Computed values

RbLiB2Cl8 [R-3, #148] / r2SCAN meta-GGA / ΔHf -1.48 eV per atom
ZrTiIr2 [P4/mmm, #123] / r2SCAN meta-GGA / imaginary part of the interband dielectric function at 3 eV 20 / imaginary part of the interband dielectric function at 5 eV 16
Hg3GeS2F6 [P-3m1, #164] / r2SCAN meta-GGA / band gap Eg neglecting spin-orbit coupling (r2SCAN) 3.43 eV
ErZn3P3 [P63/mmc, #194] / r2SCAN meta-GGA / cell volume per atom 19.1 Å3/atom
La4RuRh [C2/c, #15] / r2SCAN meta-GGA / wavelength of the reflectance dip 450 nm / reflectance at the dip 48 %
La2Ni3PdSn4 [P-4m2, #115] / r2SCAN meta-GGA / cell volume per atom 20.9 Å3/atom
KCeCuCl6 [C2/c] / r2SCAN+rVV10 / ΔHf -1.95 eV per atom
C12H14N2 [P21] / r2SCAN+rVV10 shifted to the HSE06 gap / refractive index nb at 589 nm 1.73 / refractive index approximately perpendicular to (001) at a wavelength of 589 nm 1.75 / index of refraction at 589 nm along a principal axis tilted 4° from a 1.81